crystal; space group; system; method; remark; result
HfZrAs₂P₂; No. 6; uniaxial strain ∥ [100]: +1.2%; DFT-PBE; -; "density of states within about 0.4 eV of the Fermi level 0.166 states/eV per atom; energy relative to the unstrained cell 1.343 meV/atom; uniaxial stress, positive in tension 2.071 GPa"
W₂TiReS₈; No. 156; uniaxial strain ∥ [11-20]: -2%; DFT-PBEsol; doubtful; "density of states within about 0.4 eV of the Fermi level 0.308 states/eV per atom; spin polarisation near the Fermi level 9.01 %; largest spin moment on one atom 0.244 μB"
Rb₄FeSbCl₁₂; No. 123; (001) plane strained biaxially by -3%, remaining dimensions unchanged; DFT (LDA); -; "density of states within about 0.4 eV of the Fermi level 0.284 states/eV per atom; spin polarisation near the Fermi level 10.57 %; largest spin moment on one atom 3.809 μB"
MoAl₅; No. 182; -; DFT-PBEsol; -; density of states within about 0.4 eV of the Fermi level 0.192 states/eV per atom
Ti₅S₈; No. 12; under biaxial strain of -1.2% in the (001) plane; DFT (r2SCAN); -; "density of states within about 0.4 eV of the Fermi level 0.515 states/eV per atom; energy relative to the unstrained cell 3.109 meV/atom; mean in-plane stress, positive in tension -2.048 GPa"
Ti₃W₃C₂N₄; No. 156; -; DFT (LDA); doubtful; density of states within about 0.4 eV of the Fermi level 0.414 states/eV per atom
ScBP₂; No. 38; external pressure of 4 GPa; TPSS; -; density of states within about 0.4 eV of the Fermi level 0.214 states/eV per atom
RuGe₂; No. 64; under biaxial strain of -1% in the (001) plane; DFT-PBEsol; -; "density of states within about 0.4 eV of the Fermi level 0.591 states/eV per atom; energy relative to the unstrained cell 1.536 meV/atom; mean in-plane stress, positive in tension -1.233 GPa"
In2TeP; Ama2; -; WC; -; density of states within about 0.4 eV of the Fermi level 0.314 states/eV per atom
GaB₂P₃; No. 156; -; DFT (LDA); -; density of states within about 0.4 eV of the Fermi level 0.074 states/eV per atom
Ni₄GeSi; No. 31; -; DFT-PBE; -; density of states within about 0.4 eV of the Fermi level 0.442 states/eV per atom
TaWMo₂Se₈; No. 187; under biaxial strain of -1.6% in the (0001) plane; PBE+D3(BJ); -; "density of states within about 0.4 eV of the Fermi level 0.216 states/eV per atom; energy relative to the unstrained cell 7.507 meV/atom; mean in-plane stress, positive in tension -3.695 GPa"
Rh5PtB6; R32; -; DFT (r2SCAN); -; density of states within about 0.4 eV of the Fermi level 0.221 states/eV per atom
Ta₄NiAl₁₁; No. 21; under biaxial strain of -2% in the (001) plane; DFT-PBE; -; density of states within about 0.4 eV of the Fermi level 0.365 states/eV per atom
CoPt₂Ni₃Si₆; No. 99; under biaxial strain of -1% in the (001) plane; LDA (VWN); -; density of states within about 0.4 eV of the Fermi level 0.284 states/eV per atom
RuCoNi2Ge4; Pm; +1.5% biaxial strain in the (001) plane; DFT-PBEsol; -; "density of states within about 0.4 eV of the Fermi level 0.449 states/eV per atom; energy relative to the unstrained cell 5.511 meV/atom; mean in-plane stress, positive in tension 4.225 GPa"